DFT results

MgIn₂SeSTe₂ (P1, triclinic) by mBEEF (remark: doubtful: it includes the strain energy of another functional's geometry) => energy of mixing from MgIn2Se2Te2 and MgIn2S2Te2 in the C2 structure 0.055 meV/atom